First-principles data

According to HSE, a sheet of ZrSnSe4 (+0.75% biaxial strain in its plane) has a calculated direct band gap of 0.958 eV.
At the HSE level, In2Ga2SSe3 (P3m1) (-2% uniaxial strain along [11-20]) shows a calculated direct band gap of 1.375 eV.
At the GW (G₀W₀@PBE) level, rutile ZnF2 (P42/mnm, #136) (uniaxial strain ∥ [001]: +3%, transverse dimensions constant) shows a calculated direct band gap of 6.814 eV. Measurements on unstrained ZnF2 (P42/mnm) find a band gap of 7.0 eV.
According to HSE03, a sheet of ZrSSe has a calculated direct band gap of 1.208 eV.
At the GGA-PBEsol level, In2AlGaO6 (Cm, #8) ((100) biaxial strain, ε = -1.5%) shows a calculated direct band gap of 2.214 eV.
At the HSE06@PBE level, Mo4S3Se2Te3 (Pm, #6) ((001) biaxial strain, ε = +3%) shows a calculated direct band gap of 1.386 eV.
According to HSE, Cd3Hg3Zn2Se8 (Cmm2) has a calculated direct band gap of 1.078 eV.
At the r²SCAN level, Ca3GeS (Imma, #74) (uniaxial strain ∥ [010]: -4.5%, transverse dimensions constant) shows a calculated direct band gap of 0.879 eV.